First-principles data

Compound & Symmetry & Case & Method & Remark & Result \\
\hline
Sc2YAlSb4 & Pmmm, No. 47 & at a pressure of 5 GPa & SCAN & - & density of states within about 0.2 eV of the Fermi level 0.220 states/eV per atom \\
HfZr & P-6m2 & +3% biaxial strain in the (0001) plane, other dimensions held & DFT-r2SCAN & - & density of states within about 0.2 eV of the Fermi level 0.767 states/eV per atom; mean Fermi velocity 3.788 10⁵ m/s \\
KLaFeTaO6 & F-43m, No. 216 & - & PW91 & doubtful: the cells may be in different spin or electronic states, so their differences needn't come from the stated change & density of states within about 0.2 eV of the Fermi level 0.625 states/eV per atom; spin polarisation near the Fermi level -40.02 %; largest spin moment on one atom 2.005 μB \\
NbSb2 & C2/m, No. 12 & -1.2% (010) biaxial strain & DFT-r2SCAN & doubtful & density of states within about 0.2 eV of the Fermi level 0.134 states/eV per atom \\
InGa4AsSb4 & R3m & +2% biaxial strain in the (0001) plane & DFT-PBEsol & - & density of states within about 0.2 eV of the Fermi level 0.056 states/eV per atom; energy relative to the unstrained cell 7.087 meV/atom; mean in-plane stress, positive in tension 1.995 GPa \\
Hf3Zr3C4 & P3m1 & - & DFT-PBEsol & - & density of states within about 0.2 eV of the Fermi level 0.237 states/eV per atom \\
Fe4Co3Pt & Cmmm, No. 65 & - & DFT-r2SCAN & - & density of states within about 0.2 eV of the Fermi level 0.717 states/eV per atom; spin polarisation near the Fermi level -63.35 %; largest spin moment on one atom 3.111 μB \\
Bi2CoNiO6 & P4mm & -2% uniaxial strain along [001] & rev-vdW-DF2 & - & density of states within about 0.2 eV of the Fermi level 0.471 states/eV per atom; spin polarisation near the Fermi level -39.92 %; largest spin moment on one atom 0.753 μB; energy relative to the unstrained cell 1.385 meV/atom; uniaxial stress, positive in tension -1.726 GPa \\